{"compound": "CdCrO₄", "space_group": "#63", "method": "DFT (r2SCAN)", "bulk elastic modulus [GPa]": 59}
{"compound": "Li2NiSnO4", "space_group": "I-4m2", "method": "DFT (r2SCAN)", "calculated band gap [eV]": 2.10}
{"compound": "TaMn(210)", "space_group": "#221", "system": "spin polarization neglected", "method": "DFT-PBEsol", "work function [eV]": 4.24}
{"compound": "CaRu2B2O", "space_group": "I4/mmm", "method": "DFT (r2SCAN)", "atomic volume [Å³/atom]": 12.2}
{"compound": "Sr₃Ca₃Ru₄O₁₄", "space_group": "#1", "method": "DFT (r2SCAN)", "bulk elastic modulus [GPa]": 162}
{"compound": "FeCo6", "space_group": "C2/m", "system": "neutral Co vacancy, Co-rich", "method": "DFT (r2SCAN)", "ΔE_f [eV]": 1.72}
{"compound": "Cd₄Te₃Se", "space_group": "#25", "system": "Bi replacing Se (Bi_Se)", "method": "r2SCAN+rVV10, against HSE06's band edges", "acceptor ionization energy ΔE_A from the valence band edge [eV]": 0.80, "ionisation energy of the defect's deepest level with respect to the closer band edge [eV]": 0.59}
{"compound": "Cs₂SiB₄O₉", "space_group": "#5", "method": "derived from HSE06, and from the study of self-trapping (r2SCAN, with the carrier's self-interaction removed), with any spin-orbit correction", "calculated band gap (including any spin-orbit correction) minus the self-trapped hole level depth [eV]": 3.67}
{"compound": "La6Pb3N2", "space_group": "I4/mmm", "method": "DFT (r2SCAN)", "net magnetization [μ_B/atom]": 0.00}
{"compound": "Y₁₁Pd₄Cd₉(010)", "space_group": "#65", "method": "DFT (r2SCAN)", "surface energy γ [J/m2]": 1.15}
{"compound": "Ba₂Ta₂O₇(010)", "space_group": "#63", "method": "DFT (r2SCAN)", "valence band maximum below the vacuum level [eV]": 7.08}
{"compound": "Ti₄N", "space_group": "#10", "method": "DFT (r2SCAN)", "Wulff shape elongation": 1.02, "flatness of the minimum-surface-energy crystal shape": 1.07, "area fraction of the dominant facet family in the Wulff shape [%]": 26, "mean specific surface energy of the Wulff polyhedron [J/m2]": 2.257, "formation energy of a 5 nm nanoparticle [eV atom⁻¹]": -0.586, "sphericity of the Wulff shape": 0.94}
{"compound": "Tc₃Fe₉Co(041̄)", "space_group": "#1", "method": "DFT (r2SCAN)", "surface energy γ [J/m2]": 2.51}
{"compound": "BaSrCeBiO₆", "space_group": "#2", "method": "hybrid DFT (HSE06)", "calculated band gap [eV]": 1.23}
{"compound": "InAl₃As₄", "space_group": "#215", "system": "Mg replacing Al (Mg_Al)", "method": "r2SCAN, against HSE06's band edges", "acceptor ionization energy ΔE_A from the valence band edge [eV]": 0.12, "ionisation energy of the defect's deepest level with respect to the closer band edge [eV]": 0.12}
{"compound": "Heusler Co₂FeGe", "method": "r2SCAN+rVV10", "atomic volume [Å³/atom]": 11.5}
{"compound": "Zn₂Mo₃O₈(101̄3)", "space_group": "#186", "method": "r2SCAN+U+rVV10", "remark": "may be polar", "surface energy γ [J/m2]": 1.55}
{"compound": "AgZn₃InS₅", "space_group": "#1", "method": "hybrid DFT (HSE06)", "calculated smallest valence-to-conduction band separation at the same k-point [eV]": 2.44}
{"compound": "SrAuIn", "space_group": "#62", "method": "r2SCAN+rVV10", "calculated band gap [eV]": 0.00}
{"compound": "RhSn7W8O32", "space_group": "C2", "method": "DFT (r2SCAN)", "maximum atomic magnetic moment μ_max [μ_B]": 1.97, "net magnetization [T]": 0.00, "ferromagnetic stabilization energy relative to the lowest competing magnetic order [meV per magnetic atom]": -1}
{"compound": "Dy₃Au₃Sb₄", "space_group": "#220", "method": "DFT (r2SCAN)", "density ρ [g cm⁻³]": 10.79, "formation energy with respect to competing phases [meV atom⁻¹]": -48}
{"compound": "Ba₃(AsO₄)₂", "space_group": "#166", "method": "G0W0 from r2SCAN", "calculated E_g^QP (G₀W₀) [eV]": 7.33}
{"compound": "NaErP₂S₆(0001)", "space_group": "#163", "system": "slab: large", "method": "the study of adsorption in HSE06+D4 (starting from r2SCAN+rVV10's structures)", "HSE06-D4 adsorption energy of CO [eV]": -0.10}
{"compound": "BiTaO₄", "space_group": "#2", "method": "DFT (r2SCAN)", "ε_∞ (r2SCAN)": 5.68}
{"compound": "CaRh₂B₂", "space_group": "#70", "method": "DFT (r2SCAN)", "enthalpy of formation [eV atom⁻¹]": -0.70}
{"compound": "Sc₃Mg₂Tc", "space_group": "#65", "method": "r2SCAN+rVV10", "atomic volume [Å³/atom]": 21.0}
{"compound": "Y₃FeGe₃(201̄)", "space_group": "#12", "method": "DFT (r2SCAN)", "surface energy γ [J/m2]": 0.98}
{"compound": "perovskite SmRhO₃", "method": "fully quasi-harmonic phonons in HSE06 (with r2SCAN's k-mesh correction)", "directionally averaged coefficient of linear thermal expansion at 300 K from HSE06 within the full quasiharmonic approximation [×10⁻⁶ K⁻¹]": 6.9}
{"compound": "Hf₁₂ZrN₇", "space_group": "#148", "method": "DFT (r2SCAN)", "bulk elastic modulus [GPa]": 186}
{"compound": "Ti₅NbC₄", "space_group": "#12", "system": "compare: mixture", "method": "LDA against the same mixture relaxed again", "ΔE_LDA vs. competing-phase mixture [meV atom⁻¹]": 66}
{"compound": "Li₂V₃Si₃O₁₀(101̄)", "space_group": "#15", "system": "on: anion, u: V 4", "method": "r2SCAN+U with 4 eV on V", "E_ads(H) on an anion [eV]": 0.96}
{"compound": "TiCo₂B₄(110)", "space_group": "#71", "system": "spin polarization neglected", "method": "DFT (r2SCAN)", "surface energy γ [J/m2]": 2.80}